First-principles data

With PBE, we obtain for W2S3Te (Pmc21) (-1.2% uniaxial strain along [100]) (remark: doubtful) an electron effective mass of 0.56 m_e.

With LDA, we obtain for 2H-CSi a theoretical energy band gap of 2.2 eV. Measurements on it find a band gap of 3.33 eV (2H, indirect, exciton gap).

Calculations on CsF$_{5}$Mn (Pmc2$_{1}$, no. 26) with r2SCAN yield a net spin moment of 0.4 μB/atom.

Calculations on zinc-blende CdTe with B3LYP yield a theoretical energy band gap of 1.7 eV. In experiments on it, the band gap is 1.45 eV (bulk).

With HSE06@PBE, we obtain for BiO$_{6}$Pb$_{2}$Ta (I4/m, no. 87) a theoretical lowest direct bandgap of 2.954 eV.

Calculations on CdCl$_{4}$Ni (C2/m, no. 12) (+2.4% [010] uniaxial strain, lateral dimensions fixed) with r²SCAN+rVV10 yield a net spin moment of 0.3 μB/atom.

Calculations on thortveitite-type As$_{2}$Cd$_{2}$O$_{7}$ (C2/m, no. 12) (-0.75% (001) biaxial strain) with PBE (remark: doubtful: the differences between the cells may be largely numerical noise or rounding) yield a hole effective mass m$_{h}$* harmonically averaged over directions of 1.711 m_e.

With SevenNet-0 (machine-learned potential), we obtain for ordered PbS$_{0.5}$Se$_{0.5}$ (P4mm, no. 99) (remark: doubtful: it includes the strain energy of another functional's geometry) an E$_{f}$ of -0.5 eV per atom.

Calculations on Si$_{4}$TaZr (P2, no. 3) with LAK yield an electronic density of states near the Fermi level (within about 0.4 eV) of 0.228 states/eV per atom.

With revPBE, we obtain for Hf3Mo3C4Si2 (P-3m1) an electronic density of states near the Fermi level (within about 0.4 eV) of 0.460 states/eV per atom.

With PBEsol, we obtain for a two-dimensional crystal of GeBiSbTe4 (remark: doubtful) an ionisation energy of 4.6 eV.

Calculations on NbO$_{8}$Ti$_{3}$ (C2/m, no. 12) (under biaxial strain of +2.4% in the (100) plane, other dimensions fixed) with PBEsol yield a theoretical energy band gap of 0.0 eV.

With PBE, we obtain for BrCl$_{2}$K$_{3}$ (Immm, no. 71) a theoretical lowest direct bandgap of 4.613 eV.

Calculations on SSe$_{5}$Zn$_{6}$ (Cm, no. 8) with rSCAN yield an electron effective mass of 0.14 m_e.

With r2SCAN, we obtain for ordered Hf$_{0.25}$Zr$_{0.25}$Ti$_{0.5}$N (F222, no. 22) an a-axis lattice constant of 6.251 Å, a unit cell dimension b of 6.260 Å, a lattice constant c of 8.805 Å, a ρ of 8.126 g/cc and a mean nearest-neighbour (NN) spacing of 2.183 Å.

Calculations on Ca$_{2}$F$_{6}$Pb (P-3m1, no. 164) with PBEsol yield a ρ of 5.085 g/cc, a mean nearest-neighbour (NN) spacing of 2.351 Å, an a-axis lattice constant of 3.951 Å, a lattice constant c of 9.695 Å and an average of the 8 shortest interatomic distances from the Pb site of 2.512 Å.

Calculations on Be4TeO7 (F-43m) with PBEsol yield an ε$_{s}$ of 7.

Calculations on HfNb2Si6 (C222) with r2SCAN yield a ρ of 6.559 g/cc, a mean nearest-neighbour (NN) spacing of 2.592 Å, an a-axis lattice constant of 4.856 Å, a unit cell dimension b of 8.354 Å, a lattice constant c of 6.650 Å and an average of the 10 shortest interatomic distances from the Nb site of 2.727 Å.

With PBE, we obtain for a nanosheet of S$_{2}$Zr an ionisation energy of 6.5 eV.

With HSE06@PBE, we obtain for CO$_{6}$Si$_{2}$ (C222, no. 21) (P = 2.5 GPa) a theoretical energy band gap of 8.0 eV.

With BLYP, we obtain for InN$_{2}$Y (R3m, no. 160) an electron effective mass of 0.13 m_e.

With PBEsol, we obtain for ordered Sc$_{0.875}$Al$_{0.125}$N (C2/m, no. 12) (+1% strain applied along the [010] axis) a distance from nitrogen to the furthest atom in its first coordination sphere of 2.278 Å and an average transverse strain of -0.191 %.

Calculations on Fe$_{3}$MnNiPt (P4mm, no. 99) (-2.25% (001) biaxial strain) with PET-OMat-S (machine-learned potential) yield a strain energy of 12.21 meV/atom and an average in-plane stress (σ$_{xx}$ + σ$_{yy}$)/2 (tensile > 0) of -8.257 GPa.

With r2SCAN, we obtain for CdCrF$_{7}$K$_{2}$ (Imma, no. 74) a net spin moment of 0.3 μB/atom.